{"compound": "hydroxylated α-Al2O3(0001) (15.3 bridging OH/nm²)", "system": "C atom (in C10H24N3W; bonded to 3 H and C; one of 6 alike) of the adsorbed product of the step O-H* + W(NtBu)2(NMe2)2 → O-W(NtBu)2(NMe2)* + HNMe2, coverage 0.73 per nm²", "method": "r²SCAN ΔSCF on r²SCAN+rVV10 geometries", "remark": "its lab check passed, but had no case like this; the product may have lower forms", "binding energy Eb of the carbon 1s level with respect to the vacuum level of the surface without adsorbates (calibrated to one measured line) [eV]": 288.56}
{"compound": "Ru(0001)-(1×1)-H with H in all fcc hollows", "system": "C atom (in C16H40N4Ta, which has no bond to the surface; bonded to N and 3 C) of reacted Ta(NtBu)(NEt2)3 (turned into C16H40N4Ta (with H from the slab, with no bond to the surface)), coverage 0.63 per nm²", "method": "RPBE ΔSCF on r²SCAN+rVV10 geometries", "remark": "its lab check passed, but had no case like this; other products may be lower; the hole is probably overscreened in this small cell; a charge-transfer final state, so the main line may lie higher", "C 1s core-level binding energy relative to EF (calibrated against one experimental peak) [eV]": 287.52}
{"compound": "SiO2(101) (α-cristobalite, 4.9 F nm⁻²)", "system": "C atom (bonded to 3 H and Si; one of 2 alike) of intact adsorbed SiMe2(NMe2)2, coverage 0.61 per nm²", "method": "HSE06 ΔSCF on r²SCAN+rVV10 geometries", "remark": "its lab check passed, but had no case like this", "binding energy Eb of the carbon 1s level with respect to the vacuum level of the surface without adsorbates (calibrated to one measured line) [eV]": 290.59}